Simulation summary

transition-state theory on ωB97M-V//r2SCAN+rVV10 predicts that the reaction GeH3SiH3(g) + H* → SiH3* + GeH4(g) (exchange with a surface group; the molecule's Si atom gives one of its own H atoms to the leaving group, and takes the surface's) at a surface Ge atom on H-covered Ge(001)-2×1 (2.56 nm² cell) (remark: not checked against measurements; a higher saddle may lie on the way; a lower path may exist) has a lg(r/s⁻¹) per free surface site, gas → TS, 1 Torr, 300 °C of -13.2, a lg(r/s⁻¹) per free surface site, gas → TS, 1 Torr, 400 °C of -10.8, a lg(r/s⁻¹) per free surface site, gas → TS, 1 Torr, 500 °C of -9.0, a lg(k/s⁻¹), adsorbed state → TS, at 300 °C of -6.1, a lg(k/s⁻¹), adsorbed state → TS, at 400 °C of -3.1 and a lg(k/s⁻¹), adsorbed state → TS, at 500 °C of -1.0. transition-state theory on rev-vdW-DF2//r2SCAN+rVV10 gives the reaction O-AlMeCl* + H2O2 → O-AlCl(OOH)* + CH4 (co-reactant's ligand exchange; following O-H* + AlMe2Cl → O-AlMeCl* + CH4; the grafted Al is bonded to one O and one OH of the surface) on (101) face of α-cristobalite (SiO2) bearing 4.9 single silanols (≡Si–OH) per square nanometre (1.63 nm² cell) (remark: r2SCAN+rVV10 missed its lab check on barriers) a log_10 r for barrier crossing from the gas phase (r in s⁻¹ per unoccupied site, p = 1 Torr, T = 100 °C) of -0.9, a log_10 r for barrier crossing from the gas phase (r in s⁻¹ per unoccupied site, p = 1 Torr, T = 200 °C) of -0.6, a log_10 r for barrier crossing from the gas phase (r in s⁻¹ per unoccupied site, p = 1 Torr, T = 300 °C) of -0.4, a log_10 r for barrier crossing from the gas phase (r in s⁻¹ per unoccupied site, p = 1 Torr, T = 400 °C) of -0.2, a log10(k_f/s⁻¹) at 100 °C starting from the adsorbed pre-reaction complex of 0.1 and a log10(k_f/s⁻¹) at 200 °C starting from the adsorbed pre-reaction complex of 2.6. transition-state theory on HSE06-D3(BJ)//r2SCAN+rVV10 with a ωB97M-V cluster correction gives the reaction CH3(g) + H* → CH4(g) (abstraction by a radical) at a surface Ge atom next to Ge on H-passivated Si(001)-2×1 (2.36 nm² cell) (remark: r2SCAN+rVV10 missed its lab check on barriers) a log_10 r for barrier crossing from the gas phase (r in s⁻¹ per unoccupied site, p = 1 Torr, T = 400 °C) of 4.5, a log_10 r for barrier crossing from the gas phase (r in s⁻¹ per unoccupied site, p = 1 Torr, T = 600 °C) of 4.6, a log_10 r for barrier crossing from the gas phase (r in s⁻¹ per unoccupied site, p = 1 Torr, T = 800 °C) of 4.7 and a log_10 r for barrier crossing from the gas phase (r in s⁻¹ per unoccupied site, p = 1 Torr, T = 1000 °C) of 4.8. transition-state theory on ωB97M-V//r2SCAN+rVV10 gives the reaction N-H* + AlHMe2 → N-AlMe2* + H2 (first ligand exchange) on NH2- and H-covered AlN(10-10), each outermost Al bearing one NH2 and each outermost N one H (0.93 nm² cell) (remark: r2SCAN+rVV10 missed its lab check on barriers) a lg(r/s⁻¹) per free surface site, gas → TS, 1 Torr, 400 °C of 4.7, a lg(k/s⁻¹), adsorbed state → TS, at 100 °C of 0.8, a lg(k/s⁻¹), adsorbed state → TS, at 200 °C of 3.3, a lg(k/s⁻¹), adsorbed state → TS, at 300 °C of 5.0 and a lg(k/s⁻¹), adsorbed state → TS, at 400 °C of 6.2. transition-state theory on RPBE//r2SCAN+rVV10 gives the etch step (*Si)Si(OH)3 + HF(g) → *SiH + SiF(OH)3(g) (HF breaking the last Si-Si back bond; once the site has reacted with 2 H2O) on slab of Si(110) whose top-layer atoms are each capped with one H (1.25 nm² cell) (remark: r2SCAN+rVV10 missed its lab check on barriers) a common logarithm of the rate in s⁻¹ per empty site for crossing the barrier from the gas at 1 Torr and 25 °C of -19.1, a common logarithm of the rate in s⁻¹ per empty site for crossing the barrier from the gas at 1 Torr and 250 °C of -9.8, a common logarithm of the rate in s⁻¹ per empty site for crossing the barrier from the gas at 1 Torr and 600 °C of -4.7 and a log₁₀[k(25 °C)/s⁻¹] for reaction from the adsorbed complex of -12.3. transition-state theory on rev-vdW-DF2//r2SCAN+rVV10 predicts that the reaction H2(g) + CH3* → H* + CH4(g) (exchange with a surface group; the molecule's H atom bonds to the surface group's C atom, and the rest of the molecule stays on the surface) at a surface In atom on otherwise clean InP(110) (a neighbouring P bears H, 1.47 nm² cell) (remark: not checked against measurements) has a lg(r/s⁻¹) per free surface site, gas → TS, 1 Torr, 400 °C of -5.5, a lg(r/s⁻¹) per free surface site, gas → TS, 1 Torr, 550 °C of -3.9 and a lg(r/s⁻¹) per free surface site, gas → TS, 1 Torr, 700 °C of -2.8. transition-state theory on RPBE//r2SCAN+rVV10 predicts that the etch step Cl2(g) → Cl (near the surface, with no covalent bond to it) + Cl (on the site's own Si), with the surface's Si-Cl parted, which frees Cl, where Cl isn't free, but shares its unpaired electron with Cl, 2.6 Å away (the first reaction of Cl2 near the Si-N back bond (to *N) of (*N)2(*NH)SiCl) on Cl/NH-terminated β-Si3N4(0001) (6.0 Cl/nm², 6.0 NH/nm²) (1.50 nm² cell) (remark: r2SCAN+rVV10 missed its lab check on barriers; a spin crossing wasn't calculated; another bond may react more easily; its electronic state is in doubt) has a log10 of the pseudo-first-order rate constant in s⁻¹ per free site, from the gas at 1 Torr and 25 °C of -62.2, a log10 of the pseudo-first-order rate constant in s⁻¹ per free site, from the gas at 1 Torr and 250 °C of -34.3 and a log10 of the pseudo-first-order rate constant in s⁻¹ per free site, from the gas at 1 Torr and 600 °C of -19.3. transition-state theory on rev-vdW-DF2//r2SCAN+rVV10 gives the reaction PH3(g) + CH3* → PH2* + CH4(g) (exchange with a surface group; the molecule's H atom bonds to the surface group's C atom, and the rest of the molecule stays on the surface) at a surface In atom on otherwise clean (110)-oriented InSb surface (a neighbouring Sb bears H, 1.80 nm² cell) (remark: not checked against measurements) a lg(r/s⁻¹) per free surface site, gas → TS, 1 Torr, 300 °C of -3.1, a lg(r/s⁻¹) per free surface site, gas → TS, 1 Torr, 400 °C of -2.3, a lg(r/s⁻¹) per free surface site, gas → TS, 1 Torr, 500 °C of -1.8, a lg(k/s⁻¹), adsorbed state → TS, at 300 °C of 2.6, a lg(k/s⁻¹), adsorbed state → TS, at 400 °C of 3.9 and a lg(k/s⁻¹), adsorbed state → TS, at 500 °C of 4.9. transition-state theory on rev-vdW-DF2//r2SCAN+rVV10 gives the reaction N-Ta(NMe2)4* + N → N-Ta(NMe2)3(NMeCH2)* + NH (hydrogen abstraction by a radical; following N-H* + Ta(NMe2)5 → N-Ta(NMe2)4* + HNMe2; the grafted Ta is bonded to one N of the surface) on TaN(0001) (θ phase), NH-terminated with every next-layer N site filled by NH (0.89 nm² cell) (remark: not checked against measurements; its electronic state is in doubt) a lg(r/s⁻¹) per free surface site, gas → TS, 1 Torr, 100 °C of 4.3, a lg(r/s⁻¹) per free surface site, gas → TS, 1 Torr, 200 °C of 4.4, a lg(r/s⁻¹) per free surface site, gas → TS, 1 Torr, 300 °C of 4.5, a lg(r/s⁻¹) per free surface site, gas → TS, 1 Torr, 400 °C of 4.6, a lg(k/s⁻¹), adsorbed state → TS, at 100 °C of 6.6 and a lg(k/s⁻¹), adsorbed state → TS, at 200 °C of 7.9. transition-state theory on r2SCAN+rVV10 predicts that the ligand transfer F* + HI → I* + HF, which hands I to a top Hf atom (originally bonded to 6 F) on amorphous form of HfF4 (1.39 nm² cell) (remark: this method missed its lab check on barriers; one site of one small amorphous model; the products lie above the transition state) has a log10 of the pseudo-first-order rate constant in s⁻¹ per free site, from the gas at 1 Torr and 150 °C of 1.3, a log10 of the pseudo-first-order rate constant in s⁻¹ per free site, from the gas at 1 Torr and 250 °C of 1.4, a log10 of the pseudo-first-order rate constant in s⁻¹ per free site, from the gas at 1 Torr and 350 °C of 1.6, a log10 of the rate coefficient in s⁻¹ for crossing the activation barrier from the adsorbed state, 150 °C of 6.6, a log10 of the rate coefficient in s⁻¹ for crossing the activation barrier from the adsorbed state, 250 °C of 7.8 and a log10 of the rate coefficient in s⁻¹ for crossing the activation barrier from the adsorbed state, 350 °C of 8.5. transition-state theory on rev-vdW-DF2//r2SCAN+rVV10 predicts that the reaction NH2* + H2O → OH* + NH3 (surface group's replacement) on amorphous Si2N2O with 1.7 NH2, 3.4 OH and 3.4 NH per nm² (1.18 nm² cell) (remark: not checked against measurements; its edge-sharing tetrahedra may be unusually reactive; one patch of a glass that a learned potential made) has a log_10 r for barrier crossing from the gas phase (r in s⁻¹ per unoccupied site, p = 1 Torr, T = 100 °C) of -2.8, a log_10 r for barrier crossing from the gas phase (r in s⁻¹ per unoccupied site, p = 1 Torr, T = 200 °C) of -1.9, a log_10 r for barrier crossing from the gas phase (r in s⁻¹ per unoccupied site, p = 1 Torr, T = 300 °C) of -1.3, a log_10 r for barrier crossing from the gas phase (r in s⁻¹ per unoccupied site, p = 1 Torr, T = 400 °C) of -0.9, a log10(k_f/s⁻¹) at 100 °C starting from the adsorbed pre-reaction complex of -1.6 and a log10(k_f/s⁻¹) at 200 °C starting from the adsorbed pre-reaction complex of 1.4. transition-state theory on HSE06-D3(BJ)//r2SCAN+rVV10 gives the etch step CF3I(g) → CF3 (on 1 Ga) + I (on 1 Ga), where the CF3 is held only through its F, with no bond from its C to the surface (CF3I breaking its C-I bond) on bare GaN(10-10) (0.99 nm² cell) (remark: not checked against measurements) a common logarithm of the rate in s⁻¹ per empty site for crossing the barrier from the gas at 1 Torr and 250 °C of -0.5, a common logarithm of the rate in s⁻¹ per empty site for crossing the barrier from the gas at 1 Torr and 600 °C of 0.9, a log₁₀[k(25 °C)/s⁻¹] for reaction from the adsorbed complex of -8.6, a log₁₀[k(250 °C)/s⁻¹] for reaction from the adsorbed complex of 1.0 and a log₁₀[k(600 °C)/s⁻¹] for reaction from the adsorbed complex of 6.1. transition-state theory on RPBE//r2SCAN+rVV10 predicts that the reaction Sb(CH3)3(g) → Sb(CH3)2* + CH3* (dissociative adsorption) at two atoms of one trimer (bare As and bare As) on clean (2×2)-reconstructed GaAs(111)B surface (1.66 nm² cell) (remark: r2SCAN+rVV10 missed its lab check on barriers; a lower path may exist) has a lg(r/s⁻¹) per free surface site, gas → TS, 1 Torr, 400 °C of -18.0, a lg(r/s⁻¹) per free surface site, gas → TS, 1 Torr, 550 °C of -14.2 and a lg(r/s⁻¹) per free surface site, gas → TS, 1 Torr, 700 °C of -11.6. transition-state theory on ωB97M-V//r2SCAN+rVV10 predicts that the ligand transfer F* + BBr3 → Br* + BFBr2, which hands Br to a top Li atom (originally bonded to 5 F) on (100) LiF surface (1.18 nm² cell) (remark: r2SCAN+rVV10 missed its lab check on barriers; a lower path may exist; the saddle may be that of another motion) has a log10 of the pseudo-first-order rate constant in s⁻¹ per free site, from the gas at 1 Torr and 250 °C of 4.0, a log10 of the pseudo-first-order rate constant in s⁻¹ per free site, from the gas at 1 Torr and 350 °C of 3.6, a log10 of the rate coefficient in s⁻¹ for crossing the activation barrier from the adsorbed state, 150 °C of 6.3, a log10 of the rate coefficient in s⁻¹ for crossing the activation barrier from the adsorbed state, 250 °C of 7.5 and a log10 of the rate coefficient in s⁻¹ for crossing the activation barrier from the adsorbed state, 350 °C of 8.3. transition-state theory on r2SCAN+rVV10 predicts that the etch step O2(g) → 2 O (each on 2 C) (O2 breaking its O-O bond) on free sheet of graphene (1.30 nm² cell) (remark: not checked against measurements; a lower path may exist) has a log10 of the pseudo-first-order rate constant in s⁻¹ per free site, from the gas at 1 Torr and 25 °C of -57.4, a log10 of the pseudo-first-order rate constant in s⁻¹ per free site, from the gas at 1 Torr and 250 °C of -32.1, a log10 of the pseudo-first-order rate constant in s⁻¹ per free site, from the gas at 1 Torr and 600 °C of -18.4 and a log10 of the rate coefficient in s⁻¹ for crossing the activation barrier from the adsorbed state, 25 °C of -50.7. transition-state theory on RPBE//r2SCAN+rVV10 gives the etch step (*C)3Si• + SF6(g) → (*C)3SiF + SF5(g) (the dangling bond taking F from SF6) on 4H-SiC(0001), with one H on each top Si atom (0.98 nm² cell) (remark: r2SCAN+rVV10 missed its lab check on barriers; on the hexagonally stacked one of this polytype's two terraces; semilocal DFT tends to lower or remove radicals' barriers) a common logarithm of the rate in s⁻¹ per empty site for crossing the barrier from the gas at 1 Torr and 25 °C of 0.8, a common logarithm of the rate in s⁻¹ per empty site for crossing the barrier from the gas at 1 Torr and 250 °C of 2.0 and a common logarithm of the rate in s⁻¹ per empty site for crossing the barrier from the gas at 1 Torr and 600 °C of 2.9. transition-state theory on r2SCAN+rVV10 predicts that the ligand transfer F* + SiCl4 → Cl* + SiFCl3, which hands Cl to a top Zr atom (originally bonded to 5 F and 3 O; already with 1 Cl in place of as many F) on F-terminated m-ZrO2(-111) (18.0 F nm⁻²) (1.33 nm² cell) (remark: this method missed its lab check on barriers; a higher saddle may lie on the way; the products lie above the transition state; the starting surface has a lower form; the surface is metastable, as it has a lower form) has a log10 of the pseudo-first-order rate constant in s⁻¹ per free site, from the gas at 1 Torr and 150 °C of -9.2, a log10 of the pseudo-first-order rate constant in s⁻¹ per free site, from the gas at 1 Torr and 250 °C of -7.4, a log10 of the pseudo-first-order rate constant in s⁻¹ per free site, from the gas at 1 Torr and 350 °C of -6.1, a log10 of the rate coefficient in s⁻¹ for crossing the activation barrier from the adsorbed state, 150 °C of -3.1, a log10 of the rate coefficient in s⁻¹ for crossing the activation barrier from the adsorbed state, 250 °C of -0.5 and a log10 of the rate coefficient in s⁻¹ for crossing the activation barrier from the adsorbed state, 350 °C of 1.4. transition-state theory on HSE06-D3(BJ)//r2SCAN+rVV10 gives the reaction O-ZnEt* + H2O → O-Zn(OH)* + C2H6 (co-reactant's ligand exchange; following O-H* + ZnEt2 → O-ZnEt* + C2H6; the grafted Zn is bonded to one O and one OH of the surface) on hydroxylated m-HfO2(-111) with 2.3 terminal and 2.3 bridging OH groups per nm² (1.31 nm² cell) (remark: r2SCAN+rVV10 missed its lab check on barriers; a higher saddle may lie on the way) a lg(r/s⁻¹) per free surface site, gas → TS, 1 Torr, 300 °C of 4.2, a lg(r/s⁻¹) per free surface site, gas → TS, 1 Torr, 400 °C of 3.9, a lg(k/s⁻¹), adsorbed state → TS, at 100 °C of 0.2, a lg(k/s⁻¹), adsorbed state → TS, at 200 °C of 3.0, a lg(k/s⁻¹), adsorbed state → TS, at 300 °C of 4.8 and a lg(k/s⁻¹), adsorbed state → TS, at 400 °C of 6.0.